First-principles data

We ran HSE06, as a correction to r2SCAN+rVV10 on a (010)-oriented surface of Zn₃TeS₂ [Cc] and found that its ionisation energy by HSE06 at the most stable face is 6.13 eV and its electron affinity by HSE06 is 3.48 eV.
When Ru₅W [P6̄2m] is calculated with r2SCAN, the computed band gap is 0.00 eV.
When TaAlO₄ [C2/m] is calculated with HSE06, the least vertical distance from the electrons' band to the next, near its edge, in HSE06, up to 5 eV is 0.39 eV.
We ran r2SCAN+rVV10 on AuBaLi₂ [R3m] and found that its formation energy is -0.37 eV per atom.
When BiO₂ [C2/c] is calculated with HSE06+D3, the formation energy is -0.99 eV per atom.
When a (100)-oriented surface of Y₂SrSi₃O₁₀ [P1̄] (atoms: as cut) is calculated with r2SCAN+rVV10, the semilocal ionisation energy is 9.22 eV and the semilocal electron affinity is 3.51 eV.
We ran G0W0 from r2SCAN (with r2SCAN's spin-orbit coupling added) on Zn₄CdSe₄S [I4̄] and found that its computed least direct gap by G0W0 with spin-orbit coupling is 2.54 eV and its computed excess of the least direct gap over the band gap by G0W0 with spin-orbit coupling is 0.00 eV.
We ran r2SCAN on HfTaTe [P4/nmm] and found that its magnetic moment is 0.00 μB per atom.
When GaSrSiH [P3m1] is calculated with r2SCAN+rVV10, the formation energy is -0.53 eV per atom.
We ran r2SCAN+rVV10 on the neutral point defect Va_Se in AgYBaSe₃ [Cmcm] and found that its change of the net moment by a vacancy is 0.00 μB.
When a (101̄0)-oriented surface of wurtzite MgSe [P6₃mc] (atoms: as cut) is calculated with DD-RSH-CAM, as a correction to r2SCAN+rVV10, the ionisation energy by DD-RSH-CAM is 6.24 eV and the electron affinity by DD-RSH-CAM is 1.49 eV.
We ran r2SCAN on Ir₂NiBa [R3m] and found that its formation energy is -0.21 eV per atom.
When zircon-type YAsO₄ [I4₁/amd] is calculated with r2SCAN, the formation energy is -2.61 eV per atom.
When tetragonal Mn₃Ge [I4/mmm] is calculated with r2SCAN, the shear modulus is 84 GPa and the Young's modulus is 204 GPa.
We ran DD-RSH-CAM with spin-orbit coupling on MoScO₄ [P1̄] and found that its computed excess of the least direct gap over the band gap by DD-RSH-CAM is 0.00 eV.
We ran r2SCAN on Zr₄CaN₅ [I4/m] and found that its formation energy is -1.86 eV per atom.
When a (001)-oriented surface of Ga₂Ni₄Pr₃ [C2/m] is calculated with RPA, on RPBE's structures, the adsorption energy of CO in the RPA is -1.41 eV.
We ran r2SCAN on the point defect Pᵢ in Ti₄ZrN₆ [Cmcm] and found that its binding energy of one added P atom is -2.05 eV, its volume that one added P atom takes up is 9.8 Å³ and its change of the cell's net moment with one P atom added is 0.00 μB.
When stannite-type ZnAg₂GeS₄ is calculated with HSE06, the computed least direct gap is 1.72 eV and the computed band gap with spin-orbit coupling is 1.71 eV. In experiments on it, the band gap is 2.5 eV (tetragonal).
We ran r2SCAN on a (211)-oriented surface of NiSr₆Na₂ [Fm3̄m] (no spin) and found that its surface energy is 0.36 J/m².
When LiGe₂P₃ [Cmc2₁] is calculated with r2SCAN, the magnetic moment is 0.00 μB per atom.
When the (111) surface of Mg4Rh7As6 [Im-3m] is calculated with the study of adsorption in HSE06 (starting from r2SCAN's structures) (remark: on one of two sides that nearly tie), the adsorption energy of H by HSE06 is -0.46 eV, the adsorption energy of CO by HSE06 is -1.434 eV and the adsorption energy of H less that of CO by HSE06 is 0.97 eV.
We ran r2SCAN on a (021)-oriented surface of Ti₂HfN [Cmmm] and found that its work function is 3.49 eV.
When the (101) surface of Mg36TcIr17 [P4/mmm] is calculated with PBEsol, the work function is 3.82 eV.